DFT (r2SCAN) predicts that neutral V_{Mo} in IrMoNbZr (F-43m, #216) (32-atom supercell, elemental reference states) has a ΔE_f of 0.9 eV. DFT (r2SCAN) gives a neutral Al vacancy (next to 6 Al and 6 Cr) in TiCrAlC (P-6m2) (32-atom cell, from the pure elements) (remark: doubtful: the cells may be in different spin or electronic states, so their differences needn't come from the stated change) a ΔE_f of 1.4 eV. DFT (LDA) gives Al2CuNiCo (P3m1, #156) a density of states N(E) averaged over approximately E_F ± 0.4 eV of 0.592 states/eV per atom. MS0 predicts that ordered Sn0.5Si0.5STe (P21, #4) (remark: doubtful) has a hole effective mass m_h* harmonically averaged over directions of 1.815 mₑ. hybrid DFT (HSE06) gives Ca substituting for Ru in RuO2 (P42/mnm) (1 in 8) (remark: doubtful: the result may owe much to the strain of another method's geometry) a density of states N(E) averaged over approximately E_F ± 0.4 eV of 0.317 states/eV per atom. DFT (PBEsol) gives LiCa5Zn5Sn (Imm2) a ρ of 4.004 g cm⁻³, a ⟨d_NN⟩ of 2.926 Å, an a-axis length of 4.995 Å, a cell length b of 15.15 Å, a cell parameter along the c axis of 7.155 Å and an average distance between Ca and its 14 nearest neighbours of 3.317 Å. DFT (r2SCAN) gives monoclinic FeAsO4(010) (P21/c, #14) (12.2 Å thick) (remark: not the ground state) a net magnetic moment μ of 0.8 μ_B/atom. DFT (PBEsol) predicts that Ir_{Ta} in AlTa2C MAX phase (1 in every 16 substituted) has a density of states N(E) averaged over approximately E_F ± 0.4 eV of 0.359 states/eV per atom.